First-principles data

Calculations on GeBi2Te4 on SnS2 with r2SCAN+rVV10 with HSE06 band edges (remark: this method failed a lab check: barrier for holes) yield a valence band offset of SnS2 with respect to GeBi2Te4 of -1.84 eV.

With r2SCAN+rVV10, we obtain for ZrRu(110) grown on cubic TaN(100) a work of separation W_sep of 3.59 J m⁻², a minimum interfacial distance of 2.39 Å and a work function of ZrRu minus that of TaN of 1.24 eV.

With r2SCAN+rVV10, we obtain for Hf3Si2(100) grown on Co2B(211) a work of separation W_sep of 4.54 J m⁻², a minimum interfacial distance of 2.26 Å and a work function of Hf3Si2 minus that of Co2B of -1.52 eV.

Calculations on Im-3m Fe(100) on Pm-3m TaIr3(100) with r2SCAN+rVV10 yield a work of separation W_sep of 6.31 J m⁻², a minimum interfacial distance of 2.58 Å and a work function of Fe minus that of TaIr3 of -1.04 eV.

With DFT-r2SCAN, we obtain for tetragonal Zr4TiN5 (space group I4/m) an average volume per atom of 12 Å³/atom.

Calculations on NdZn(110) grown on ZnRh2O4(110) with r2SCAN+rVV10 yield a minimum interfacial distance of 2.21 Å and an interface dipole of -1.67 eV.

With r2SCAN+rVV10 with HSE06 band edges, we obtain for monolayer GaTe on NbC(100) (remark: this method failed a lab check: a barrier's change between two contacts, against spectra) an E_c − E_F at the interface of 0.319 eV and an E_F − E_v at the interface of 1.80 eV.

Calculations on Cu3TaS4(110) grown on BaF2(110) with r2SCAN+rVV10 yield a work of separation W_sep of 0.592 J m⁻², a minimum interfacial distance of 1.93 Å and an interface dipole of 1.74 eV.

Calculations on HgCdO2(100) covered by LaBi(100) with r2SCAN+rVV10 with HSE06 band edges (remark: this method failed a lab check: a barrier's change between two metals on one substrate) yield an E_c − E_F at the interface of 0.212 eV and an E_F − E_v at the interface of 1.64 eV.

Calculations on RbHgF3(110) grown on cubic LaAlO3(110) with r2SCAN+rVV10 yield a work of separation W_sep of 1.69 J m⁻², a minimum interfacial distance of 1.84 Å and an interface dipole of -1.02 eV.

With r2SCAN+rVV10 with HSE06 band edges, we obtain for AlAs(100) deposited on ZnIn2Te4(100) a valence band offset of AlAs with respect to ZnIn2Te4 of -0.208 eV and a conduction band offset of AlAs with respect to ZnIn2Te4 of 0.326 eV.

With r2SCAN+rVV10, we obtain for PtCoO2(01-12) grown on Au(110), fit 2 a work of separation W_sep of 1.70 J m⁻², a minimum interfacial distance of 2.59 Å and a work function of PtCoO2 minus that of Au of -0.0601 eV.

Calculations on Mo2GaC(10-12) grown on PtCoO2(01-12) with r2SCAN+rVV10 yield a work of separation W_sep of 2.41 J m⁻², a minimum interfacial distance of 2.02 Å and a work function of Mo2GaC minus that of PtCoO2 of -0.972 eV.

With r2SCAN+rVV10, we obtain for ScNiBi(110) grown on Ca2Si(011) a work of separation W_sep of 1.34 J m⁻², a minimum interfacial distance of 2.46 Å and an interface dipole of 1.63 eV.

With r2SCAN+rVV10, we obtain for MnIr(110) grown on SiO2(001) (P43212) a minimum interfacial distance of 1.86 Å.

With r2SCAN+rVV10, we obtain for ScB12(100) grown on Ru(10-10), fit 2 a work of separation W_sep of 4.51 J m⁻², a minimum interfacial distance of 1.95 Å and a work function of ScB12 minus that of Ru of 0.0953 eV.

Calculations on hexagonal ScPdSn (space group P-62c) with DFT-r2SCAN yield an average volume per atom of 19 Å³/atom.

With r2SCAN+rVV10 with HSE06 band edges, we obtain for CaZnF4(001) deposited on Cu2ZnSnS4(001), fit 2 a valence band offset of CaZnF4 with respect to Cu2ZnSnS4 of -5.05 eV and a conduction band offset of CaZnF4 with respect to Cu2ZnSnS4 of 1.44 eV.

With r2SCAN+rVV10, we obtain for hexagonal GaN(10-10) grown on RuAs2(001), fit 2 a work of separation W_sep of 2.12 J m⁻², a minimum interfacial distance of 1.98 Å and an interface dipole of -0.254 eV.

Calculations on the Al(100)/single-layer GaSe contact with r2SCAN+rVV10 yield an unrelaxed work of adhesion of 0.272 J m⁻², a sheet-to-surface distance of 3.55 Å, a WF of the contact of 4.43 eV and a vacuum level change (sheet-covered minus bare surface) of -0.0794 eV.

With r2SCAN+rVV10, we obtain for Ta2C(10-10) grown on ferroelectric orthorhombic HfO2(100) (remark: this method failed a lab check: work of separation) a work of separation W_sep of 2.34 J m⁻².

With r2SCAN+rVV10 with HSE06 band edges, we obtain for P63/mmc InSe(0001) on P-4m2 AlGaAs2(100) [zincblende (110)] a valence band offset of InSe with respect to AlGaAs2 of -0.263 eV and a conduction band offset of InSe with respect to AlGaAs2 of -0.891 eV.

With HSE06 + spin-orbit coupling, we obtain for In0.625Ga0.375P/In0.4375Al0.5625P on GaAs0.75P0.25(001) a conduction band offset of In0.4375Al0.5625P with respect to In0.625Ga0.375P of 0.0560 eV, a valence band offset of In0.625Ga0.375P with respect to In0.4375Al0.5625P of 0.370 eV, a calculated bandgap of In0.625Ga0.375P of 1.77 eV and a calculated bandgap of In0.4375Al0.5625P of 2.20 eV.

Calculations on BAs(110) covered by Sc3InN(100) with r2SCAN+rVV10 with HSE06 band edges (remark: this method failed a lab check: a barrier's change between two metals on one substrate) yield an E_c − E_F at the interface of 1.45 eV and an E_F − E_v at the interface of 0.301 eV.